DFT results

At the rev-vdW-DF2 on r2SCAN+rVV10 geometries level, Mo adatom on a free-standing 1T-PtS2 monolayer containing a single top-layer S vacancy (remark: the same calculation in r2SCAN+rVV10 missed its lab check; a lower state that displaces an atom of the sheet isn't counted) shows a binding energy (at its deepest site, against the free atom, positive if bound) of 4.66 eV and an energy relative to an adatom on the pristine sheet (at its deepest site) of -1.89 eV.
According to r2SCAN+rVV10, the etch step (*Si)SiF3 + F(g) → *Si• + SiF4(g) (F• breaking the last Si-Si back bond; once the site has reacted with 2 F2) on Si0.5Ge0.5(100)-(2×1) slab with every dimer atom bonded to a single F (initial bond lengths of one Si at the site: Si–F 1.56, 1.59 and 1.60 Å, Si–Si 2.34 Å, 1.22 nm² surface cell) (remark: this method missed its lab check on barriers; its electronic state is in doubt; no saddle was found; one random arrangement of the alloy; semilocal DFT tends to lower or remove radicals' barriers) has an overall barrier (largest rise from any state to a later one, desorption included) of 0.58 eV.
According to ωB97M-V/C-PCM//B3LYP-D4, the wet-etch step in which aqueous H2O2 breaks the W-O bond of the WO3 cluster model WO2(OH)-OWO2OH while keeping its own O-O bond (3 additional explicit water molecules, 1 M etchant, pathway in which the metal first binds the incoming group) (remark: this method missed its lab check; the change with temperature is unreliable; a lower path may exist; the metal has fewer neighbors than in many solids, so may react far more easily than its film; the metal may hold too few waters; ωB97M-V's barriers on metals are below measured ones; forms with a further bridge, which can be much lower, were left out) has a log10 of the Eyring rate per bond in s⁻¹ (80 °C, 1 mol/L of etchant) of 1.0.
At the transition-state theory on rev-vdW-DF2//r2SCAN+rVV10 level, the reaction SiMe2(NMe2)2 → SiC6H18N2(H)* (in which the surface's O-H bond parts, with what it took from the surface in brackets; SiMe2(NMe2)2 = bis(dimethylamino)dimethylsilane) on a-Ta2O5 with an OH site density of 4.7 sites/nm² (cell footprint 1.27 nm², gas pressure set to 10 Pa) (remark: this method missed its lab check on sticking probabilities; no saddle was found; one patch of a glass that a learned potential made; the product can fall back, so it assumes a further step that takes 1 s; the slab has a lower form) shows a log10 of the net rate per site in s⁻¹, ignoring competing reactions (150 °C) of 0.4, a log10 of the net rate per site in s⁻¹, ignoring competing reactions (250 °C) of -2.5, a log10 of the net rate per site in s⁻¹, ignoring competing reactions (350 °C) of -4.5 and a log10 of the net rate per site in s⁻¹, ignoring competing reactions (450 °C) of -5.9.
At the r2SCAN meta-GGA level, Zn/Ti co-substituted wurtzite GaN with cation-site fractions of 16.7% Zn and 16.7% Ti (unstressed, one Ga32Zn8Ti8N48 SQS, +P to −P along the lowest unconstrained path located, 48 f.u. switched) (remark: not checked against measurements) shows a switching barrier of 99.6 meV per formula unit.
According to r2SCAN+rVV10, aminated monoclinic HfO2(001), with 3.8 bridging NH2 and 3.8 bridging OH per nm², after replacing 3.8 NH2 per nm² by Br (1.05 nm² surface cell) (remark: the starting surface has a lower form) has a number of broken back bonds in the cell of 0.0.
According to LAK on r2SCAN geometries, an O atom (bonded to 2 In and 1 Zn; to 2 In and 2 Zn without the defect; 1.78 Å from the defect) at interstitial H (charge +1; as a hydroxyl; nearest metals Zn at 2.3 Å, In at 2.5 Å, Zn at 2.6 Å, In at 2.7 Å and Zn at 3.2 Å) in amorphous In-Ga-Zn oxide (In:Ga:Zn = 1:1:2) (remark: such values missed their lab check; a learned potential made the glass) has a quadrupole coupling C_Q of ¹⁷O of 3.69 MHz.
According to r2SCAN + T-matrix and Boltzmann transport, O substituting for P in zinc-blende AlP (1×10²⁰ cm⁻³ defects in the +1 charge state, O displaced from the lattice site on relaxation, without phonon–carrier scattering) (remark: this method missed its lab check on dopants that give free carriers) has a mean phonon-defect scattering rate from the mass change alone (1 THz) of 0.010 ns⁻¹, a mean phonon-defect scattering rate from the mass change alone (1.5 THz) of 0.053 ns⁻¹, a mean phonon-defect scattering rate from the mass change alone (2 THz) of 0.18 ns⁻¹, a mean phonon-defect scattering rate from the mass change alone (3 THz) of 1.2 ns⁻¹, a mean phonon-defect scattering rate from the mass change alone (4 THz) of 5.7 ns⁻¹ and a mean phonon-defect scattering rate from the mass change alone (6 THz) of 15 ns⁻¹.
According to r2SCAN-D4//ωB97X-D3(BJ), H⁻ production by DEA to gas-phase IrH(PF3)3 with Ir(PF3)3 as the neutral fragment (remark: not checked against measurements) has a thermochemical threshold energy at 0 K of 2.73 eV.
According to rev-vdW-DF2, the reaction Ru(EtCp)(dmpd)* → Ru(CH3C(CH)CHC(CH2)CH3)(EtCp)* + H* on Ru(0001) precovered with 1.3 dmpd per nm² (1.59 nm² cell, dmpd: 2,4-dimethylpentadienyl) (remark: this method missed its lab check on clean surfaces' barriers; it binds differently on the clean surface) has an energy of the transition state less that on the clean surface, both relative to the gas of 0.62 eV.
According to LAK, YAuIn in P-62m (cell and coordinates from the r²SCAN meta-GGA) has a mean Fermi velocity of 6.16 ×10⁵ m/s.
At the PBE0-D3(BJ)/SMD//B3LYP-D4 level, Si–N bond rupture upon H3PO4 attack on the silicon nitride model compound Si(NH2)2(OH)-N(SiH3)2 in aqueous media (microsolvated by 3 extra waters, 1 mol/L etchant, associative route) (remark: this method missed its lab check) shows a Gibbs energy of the reactant complex relative to the separated reactants (25 °C) of -13.7 kJ/mol, a Gibbs energy of the first transition state relative to the separated reactants (Si-O forms, 25 °C) of -1.4 kJ/mol, a Gibbs energy of the first intermediate relative to the separated reactants (adduct, 25 °C) of -27.5 kJ/mol, a Gibbs energy of the second transition state relative to the separated reactants (H transfer, 25 °C) of -2.5 kJ/mol, a Gibbs energy of the second intermediate relative to the separated reactants (adduct, 25 °C) of -17.6 kJ/mol and a Gibbs energy of the third transition state relative to the separated reactants (Si-N breaks, 25 °C) of -11.2 kJ/mol.
According to r2SCAN meta-GGA, an O vacancy in the near-interface region of amorphous Al2O3 on (001)-oriented bixbyite In2O3 (1.2 Å into the amorphous Al2O3 from interface 1, total charge 0, reaction: the O vacancy + H2 → 2 H on its cations) (remark: one path at one site in one model; an end point may not be fully relaxed; only H's modes are counted; not checked against measurements) has a zero-point correction to the forward barrier (with hydrogen) of -0.057 eV, a zero-point correction to the forward barrier (with deuterium) of -0.040 eV, a zero-point correction to the reverse barrier (with hydrogen) of -0.035 eV, a zero-point correction to the reverse barrier (with deuterium) of -0.025 eV, a zero-point correction to the reaction energy (with hydrogen) of -0.021 eV and a zero-point correction to the reaction energy (with deuterium) of -0.015 eV.
According to RPBE, interstitial N at the RuAl(110)/Ta-terminated WC-type TaN(0001) interface (areal solute density 1/1.51 nm⁻², commensurate 6:10 surface cells, θ = 24.7°, ε(TaN) = 1.6%, -0.5%) (remark: the same calculation in r2SCAN missed its lab check; an idealized interface, with no sites tried inside the TaN; the conductor would break within itself first) has a Rice-Wang change in the work of separation per solute atom (negative if embrittling) (solute on the TaN fracture surface) of -1.88 eV.
According to RPBE on r2SCAN+rVV10 geometries, the short-circuited HfN(111)/wz-GaN(0001)/HfN(111) heterostructure with each electrode terminated by its Hf plane (8 cation layers thick, rock-salt HfN strained to match the film, single domain) (remark: not checked against measurements; an interface reacted; a band edge is near the Fermi level in r2SCAN+rVV10, so carriers may spill into the film) has an out-of-plane electric field in the film (negative if it opposes the polarization) of -6.3 MV/cm.
At the HSE06 ΔSCF on r2SCAN+rVV10 geometries level, an N atom (in C6H18N3Sn; bonded to 2 C and Sn) of the adsorbed product of the step O-H* + Sn(NMe2)4 → O-Sn(NMe2)3* + HNMe2 on α-cristobalite SiO2(101) with 4.9 Q³ silanols/nm² (adsorbed at a surface density of 0.61 × 10¹⁴ per cm²) (remark: not checked against measurements; the product may have lower forms) shows a core-level N 1s binding-energy shift (relative to N bonded to 2 C and Sn in gaseous Sn(NMe2)4) of 0.84 eV.